When Al (10 GPa) is calculated with r2SCAN, the bulk resistivity at room temperature is 1.4 micro-ohm cm. In experiments on Al (fcc, Fm-3m) at ambient pressure, the resistivity is 2.6 μΩ cm (273 K).